According to ωB97X-D3(BJ), gaseous AlMe3(py)⁺ (doublet, cation of: trimethyl(pyridine)aluminium) has a largest C-Al-N angle of 110 degrees.